DFT results

| Formula | Space group | Case | Functional | Remark | Result |
|---|---|---|---|---|---|
| tin-oxo resist model compound Sn(OH)$_{3}$-OSn(OH)$_{2}$CH$_{3}$ undergoing Sn–O cleavage by H$_{3}$PO$_{4}$ in aqueous medium | - | microsolvated by 3 extra waters, 1 mol/L etchant, metal binds the entering ligand first | ωB97M-V/SMD//B3LYP-D4 | this method missed its lab check; rough, as its top isn't a saddle; the metal has fewer neighbors than in many solids, so may react far more easily than its film; the metal may hold too few waters; ωB97M-V's barriers on metals are below measured ones; forms with a further bridge, which can be much lower, were left out | in vacuo electronic energy contribution to the free energy of activation at 25 °C 8.3 kJ mol⁻¹; continuum solvation contribution to the Gibbs energy of activation at 25 °C 40.2 kJ mol⁻¹; zero-point component ΔE$_{ZPE}$ of the Gibbs activation energy at 25 °C 3.1 kJ mol⁻¹; thermal enthalpy contribution to the Gibbs free energy of activation at 25 °C -1.2 kJ mol⁻¹; entropic contribution (−TΔS‡) to the Gibbs free energy of activation at 25 °C 1.7 kJ mol⁻¹ |
| Ru(C2H5)Cp(CO)2 adsorbed on Ru(0001) precovered with 5.0 C2H5 per nm² | - | 1.59 nm² cell | rev-vdW-DF2 | this method missed its lab check on clean surfaces; the layer rearranges into a higher form than its reference, and a lower one may exist; the search may have missed a lower arrangement of the layer | E$_{ads}$ (negative if bound) -1.13 eV |
| TiN(111) with a complete O monolayer at the would-be N positions and 1/3 ML of H bound to O | - | F atom (bonded to Hf; accepting an H bond from O; one of 3 alike) of intact adsorbed HfF4, adsorbed at an areal density of 1.08/nm² | r²SCAN+rVV10 | an idealized termination | length of the F–Hf bond 1.94 Å; H···A contact length of the accepted hydrogen bond (D = O) 1.60 Å; Δz above the uppermost heavy atom of the adsorbate-free surface 2.2 Å |
| β-Si3N4 | P63/m | B on Si's site next to O on N's site, charge -1, spin 1/2, on the N site with 3 Si at a mean 1.74 Å, about C1 symmetry, nucleus: N with 3 Si at 1.71 to 1.74 Å, 2.86 Å from the atom with the most spin | HSE06 | this charge is never the stable one | a$_{iso}$(¹⁴N) 18.6 MHz; nitrogen-14 anisotropic hyperfine parameter (A∥ − a)/2 1.07 MHz; C$_{Q}$(¹⁴N) -2.15 MHz; η$_{EFG}$ 0.08; integrated spin magnetization in the atom's Voronoi volume 0.038 electrons; atomic s spin population ρ$_{s}$ (PAW sphere) 0.006 electrons |
| Ga-Zn-O in the amorphous phase (Ga:Zn at. ratio 1:1) | - | O atom (bonded to 2 Ga and 1 Zn at 1.85 to 1.95 Å) (the higher in coupling of 2 such), melt-quench model no. 1, without defects | HSE06 on r²SCAN geometries | such values missed their lab check; a learned potential made the glass | NQCC C_Q for ¹⁷O 4.20 MHz |
| interstitial chlorine in amorphous indium gallium zinc oxide (In:Ga:Zn = 1:3:6) | - | at a site where it rests at charge -1 as a chloride ion, with Cl bonded to Zn at 2.43 Å, Ga at 2.51 Å, Zn at 2.79 Å, Fermi level at the conduction band minimum, against ½Cl2 | HSE06 (relaxed in HSE06) | a learned potential made the glass; not checked against measurements; one site in one model | energy of formation for charge state -1 -0.95 eV |
| hydrogen-passivated Si(111) surface with one H per outermost Si atom | - | O atom (in C5H9O2; bonded to H and C; donating an H bond to O) of reacted acetylacetone (enol) (turned into C5H9O2 (with H from the slab, on Si)), adsorbed at an areal density of 0.87/nm² | r²SCAN+rVV10 | other products may be lower | length of the O–H bond 0.97 Å; length of the O–C bond 1.36 Å; H···O distance of the donated hydrogen bond 1.82 Å; Δz above the uppermost heavy atom of the adsorbate-free surface 3.3 Å |
| amorphous hydrogenated silicon carbide (a-SiC:H) containing 42 at.% hydrogen (Si$_{40}$C$_{44}$H$_{60}$ model) | - | reaction Si-C + H2O → Si-OH + H-C of one molecule with one Si-C bond, at one 1.91 Å bond picked for a low product, with the attacked Si bonded to 1 H and 3 C, and the leaving C to 1 H and 3 Si at angles of 101°, 103° and 131° to the bond, before the molecule comes | r²SCAN+rVV10 | the glass is a bond-switching model | net Bader charge of the silicon atom under attack 2.72 e; Bader charge on the leaving C atom -2.05 e |
| gaseous TiMeCl2⁺ | - | singlet, cation of: dichloro(methyl)titanium | ωB97X-D3(BJ) | - | Ti–C interatomic distance 1.969 Å; distance from the titanium centre to a ligand chlorine atom 2.109 Å; C–Ti–Cl interatomic angle 105 degrees; θ(Cl–Ti–Cl) 113 degrees |
| bare NiSi(010), in the setting Pnma, whose b is the shortest axis | - | Ru atom (in C10H10Ru; bonded to H and 9 C, and to Si of the surface) of reacted RuCp2 (rearranged), coverage 0.89 per nm² | PBEsol ΔSCF on r²SCAN+rVV10 geometries | not checked against measurements; the thin slab distorts; the surface is metastable, as it has a lower form; other products may be lower; less sure for a transition metal in a compound | core-level Ru 3d5/2 binding-energy shift (relative to Ru bonded to 10 C in gaseous RuCp2, after adding the adsorbate-free surface's work function) -0.09 eV |
| cubic copper | Fm$\bar{3}$m, cubic | A-step kink (close-packed edge, square microfacet) on (111) terraces, Cu atom with coordination number 6 (cutoff 3.03 Å) on the unreconstructed (9 7 13) vicinal surface, kink spacing 6.3 Å, terrace width 8.5 Å | PBEsol | - | displacement Δz from the ideal bulk site along the outward normal of the vicinal surface -0.16 Å; average relative bond-length change Δd/d$_{bulk}$ -2.9 %; mean energy of the filled d states (E$_{F}$ set to zero) -2.34 eV |
| amorphous InGaZnO4 (cooled at 270 K/ps) | - | In atom (bonded to 5 O; 3.57 Å from the defect) at interstitial H (charge +1; as a hydroxyl; nearest metals Zn at 2.6 Å, In at 2.6 Å, In at 2.7 Å, Ga at 3.4 Å and Ga at 3.4 Å) | HSE06 on r²SCAN geometries | such values missed their lab check, which had only other elements; a learned potential made the glass; the sign means little, as η is near 1 | ¹¹⁵In quadrupole coupling C_Q (eQV_zz/h) 219 MHz |
| a-SiO$_{2}$ (1.4 free OH nm⁻²) | - | etch step (*O)3Si(OH) + HF(g) + HF(g) → (*O)2SiF(OH) + *OH + HF(g) (HF breaking the Si-O back bond, with a second HF as the proton's relay), four-coordinate Si site, Si-O = 1.62/1.63/1.65/1.66 Å in the initial state, 1.66 Å bond dissociates, 1.45 nm² periodic cell | transition-state theory on r²SCAN+rVV10 | this method missed its lab check on barriers; a higher saddle may lie on the way; a lower adsorbed state, with the proton already passed, may exist; one patch of a glass that a learned potential made; one site of one small amorphous model; the surface is metastable, as it has a lower form | decadic logarithm of the barrier-crossing rate constant in s⁻¹ from the adsorbed state at 25 °C -2.6; decadic logarithm of the barrier-crossing rate constant in s⁻¹ from the adsorbed state at 250 °C 4.0; decadic logarithm of the barrier-crossing rate constant in s⁻¹ from the adsorbed state at 600 °C 7.5 |
| otherwise H-covered Si(001)-2×1 | - | reaction SiHCl3(g) → SiHCl2* + Cl* (dissociative adsorption; SiHCl2 goes to the Si atom and Cl to the Ga atom) at the two atoms of one dimer (bare Si and bare Ga), 2.36 nm² cell | HSE06-D3(BJ)//r²SCAN+rVV10 | r2SCAN+rVV10 missed its lab check on barriers | surface reaction barrier from the adsorbed reactant, E$_{act}$ 0.50 eV; saddle-point energy relative to the separated reactants -0.08 eV; overall energy barrier (largest rise from any state to a later one) 0.50 eV |
| product complex of the gas-phase reaction Ru(cyclo[CHCHCHCHN])(EtCp) + SiH(NH2)3 → RuH(cyclo[CHCHCHCHN]) + Si(NH2)3(cyclo[C(CH2CH3)CHCHCHCH]) | - | singlet; second reactant: a molecular model of a hydride on nitride; surface modeled: silicon nitride | PW6B95-D3(BJ)//ωB97X-D3(BJ) | not checked against measurements | enthalpy change from the free reactants at 298 K 101.8 kJ mol⁻¹ |
| interstitial hydrogen just below the Al/Sc-terminated (111) surface of Al$_{3}$Sc | - | 1.1 H/nm², most stable site at depth ≤ 2.15 Å | r²SCAN+rVV10 on rescaled rev-vdW-DF2 geometries | the same calculation in rev-vdW-DF2 missed its lab check on pure metals | incorporation energy of H with μ_H = ½ E(H$_{2}$) (gas-phase molecule, negative if exothermic) 0.19 eV; energy with respect to surface-adsorbed H 0.72 eV |
| H_O in a-GaZnO (Ga:Zn = 1:5) | - | avg. over sites | DD-PBE0 | a learned potential made the glass; not checked against measurements; some of its traps are shallow in r2SCAN, and may ionise in a larger cell | (-/+) defect level below the bottom of the conduction band -0.13 eV; E$_{C}$ − ε(+1/-1) after any downhill hop in each charge state -0.19 eV |
| O dangling bond backed by a single Al near the interface of amorphous Al$_{2}$O$_{3}$ deposited on monolayer WSe$_{2}$ | - | 1.2 angstroms inside the Al$_{2}$O$_{3}$ (amorphous) from interface 2 | TASK | one site in one model; one charge is only metastable; the defect moves or rebonds away from this site; the same calculation in HSE06 missed its lab check | E$_{t}$ − E$_{V}$ (0/-1, ML WSe$_{2}$) -1.90 eV |
| rock-salt yttrium monosulfide | Fm$\bar{3}$m, cubic | - | r²SCAN + Boltzmann transport with electron-phonon scattering | this method missed its lab check on Hall coefficients for a constant mean free path | ordinary low-field Hall coefficient R$_{H}$ at 295 K (negative for electrons) -2.40 ×10⁻¹⁰ m³/C; phonon-limited Hall mobility μ$_{H}$ at 295 K 10 cm² V⁻¹ s⁻¹ |
| a 6-atom Ir cluster on bare RuO2(110) | - | lowest form found, unreacted with the surface | PBEsol | the same calculation in r2SCAN+rVV10 missed its lab check; the slab's magnetism may be an artefact | energy per atom relative to the bulk metal 1.82 eV; cohesive energy per atom of the adsorbed cluster, including its bonding to the surface, vs. free atoms (positive = bound) 6.56 eV; fragmentation energy, N → 3 + 3 atoms, both fragments adsorbed 4.09 eV |
| ZrO$_{2}$:(Mg,Mo) in the polar Pca2₁ phase, on 3.12% and 3.12% of cation sites respectively | - | zero stress, one Zr$_{30}$MgMoO$_{64}$ special quasirandom structure (SQS) | r²SCAN+rVV10 | - | effective coordination number of O 3.3; average bond length of O 2.132 Å |
| AlBrCl$_{3}$(ads) → AlBrCl$_{2}$(ads) + Cl(ads) on Al-terminated γ-TiAl(110) | - | - | rev-vdW-DF2 | this method puts whole depositions too far uphill | ΔE$_{rxn}$ (species adsorbed separately) -0.27 eV |
| clean Mo(110) | - | C atom (in CH3; bonded to 3 H, and to 3 Mo of the surface; one of 2 alike) of the adsorbed product of the step AlMe2* → AlMe* + Me* (earlier: AlMe3 monomer dissociates at its bond to Me), adsorbed at an areal density of 0.89/nm² | RPBE ΔSCF on r²SCAN+rVV10 geometries | not checked against measurements; the product may have lower forms | ΔE$_{B}$(C 1s) relative to C bound to 3 H and Al in gaseous Me3Al, after adding the work function Φ of the adsorbate-free surface -0.76 eV |
| tetragonal (P42/nmc) Hf0.75Zr0.25O2 with La on 12.5% of the cation sites and compensating vacancies on 3.12% of the O sites | - | stress-free, one quasi-random Hf21Zr7La4O62 cell | LDA | not checked against measurements; the tetragonal cell is distorted, and is tetragonal only on average; nearer to cubic than to tetragonal | shortest lattice parameter of the pseudocubic cell 5.094 Å; intermediate pseudo-cubic cell parameter 5.105 Å; largest pseudocubic lattice parameter 5.113 Å |
| [WO(HO$_{2}$)(O$_{2}$)$_{2}$(H$_{2}$O)]⁻(aq) | - | distorted pentagonal bipyramidal, singlet, ligand bound by 5 O, protonated at O; ligand, in any protonation state: peroxide | ωB97M-V/SMD//B3LYP-D4 with no outer waters | a structure keeps a stray imaginary mode | IAO-derived charge on the tungsten atom 2.04 e; average net charge per O$_{2}$ ligand from IAO population analysis -0.97 e; total IAO charge on coordinated HO$_{2}$ -0.52 e; IAO-derived charge on the oxo (=O) ligand -0.68 e; IAO-derived charge of the aquo ligand 0.10 e; IAO partial charge of the most positively charged hydrogen atom 0.427 e |
| gas-phase reaction Mo(MeCp)(CO)(NO) + Si(OH)(NH2)3 → MoH(OSi(NH2)3)(MeCp)(CO)(NO) | - | second reactant: a molecular model of a silanol on nitride; surface modeled: silicon nitride | PW6B95-D3(BJ)//ωB97X-D3(BJ) | not checked against measurements | Δ$_{r}$H(298 K) -102.7 kJ mol⁻¹ |
| M-phase (P21/c) Hf$_{0.5}$Zr$_{0.5}$O$_{2}$ ($\bar{1}$11) film with 6 layers of metal ions and vacuum on both sides | - | Hf and Zr in alternate planes, bare, doped with 1 Sr for Hf and 1 O vacancy per 44 Å² cell, dopants in the second cation layer | one-shot HSE06 on r²SCAN+rVV10 orbitals and geometries | not checked against measurements; includes a move of the O vacancy to the surface; the k-mesh can miss a band edge | vacuum level on the side nearer the dopants minus the valence band edge energy 6.95 eV; energy from the valence band maximum to the vacuum level at the far face 7.58 eV; E$_{EA}$ at the dopant-side face 2.05 eV; electron affinity E$_{ea}$ of the film face away from the dopants 2.69 eV; computed band gap E$_{g}$ (counting any surface states) 4.90 eV |
| gaseous SbF3 | - | name: antimony trifluoride | ωB97X-D3(BJ) | - | harmonic normal-mode frequency no. 1 of 6 counted from the lowest 200 1/cm; harmonic normal-mode frequency no. 2 of 6 counted from the lowest 204 1/cm; harmonic normal-mode frequency no. 3 of 6 counted from the lowest 249 1/cm; harmonic normal-mode frequency no. 4 of 6 counted from the lowest 646 1/cm; harmonic normal-mode frequency no. 5 of 6 counted from the lowest 647 1/cm; harmonic normal-mode frequency no. 6 of 6 counted from the lowest 676 1/cm |
| TaN/Al$_{0.75}$Y$_{0.25}$N/TaN stack in short circuit ((0001)-oriented wurtzite film, N-terminated (111) electrodes) | - | idealized single-domain stack with sharp interfaces, film of 8 cation planes with minority cations ordered in zigzag chains, its in-plane lattice imposed on TaN (NaCl prototype) | r²SCAN+rVV10 | the same calculation in HSE06 missed its lab check; the electrode is strained by up to 7.8%; an electrode reconstructed | Schottky barrier for electrons Φ$_{Bn}$ (P away from the contact) 1.02 eV; E$_{C}$ − E$_{F}$ at the interface that the polarisation points towards 1.33 eV; hole injection barrier at the electrode from which the polarization points away 2.23 eV; Φ$_{p}$ (P pointing toward the interface) 1.92 eV |
| rhombohedral indium monoselenide | - | Cu in an interstitial position | r²SCAN+rVV10 with HSE06 band edges | a lower state may be missing | upper limit of the stable charge-state range 1 e; lowest thermodynamically stable charge state 0.00 e |
| an isolated pair of neutral Rb and I atoms | - | lowest electronic state found, relative to the separate atoms | scalar-relativistic CCSD(T) | not checked against measurements | V(r = 2.6 Å) -2.146 eV |
| reaction MoCp(NH)* + H* → Mo(NH)* + CpH* on Mo/N-terminated β-Mo2N(001) | - | - | harmonic transition-state theory on RPBE//rev-vdW-DF2 | the program warned about an electronic state; the saddle is only one stage's, and another may be higher; the barrier may be too low, as DFT didn't follow the whole path; DFT didn't follow the whole path; the saddle is mainly another motion than the bond's breaking | log10 of the reverse reaction rate per site in s⁻¹ at unit coverages and 300 °C 3.7 |